Computed values

According to LAK on r2SCAN geometries, a Ga atom (with a share of the trapped electrons; neighbours O at 1.89, 1.90 and 1.93 Å; nearest metal Zn at 2.42 Å; 3.73 Å from the defect) at interstitial H (charge -1; as a hydroxyl; nearest metals Zn at 2.4 Å, Zn at 2.6 Å, In at 2.8 Å, Zn at 3.2 Å and In at 3.3 Å) in amorphous InGaZnO4 of low density (5.53 g/cm³) (remark: such values missed their lab check; a learned potential made the glass; metals trap two of the electrons, and in HSE06 such forms are almost never as stable as charge +1) has a nuclear quadrupole coupling constant C_Q of ⁷¹Ga of -23.8 MHz and an EFG asymmetry parameter η of 0.19.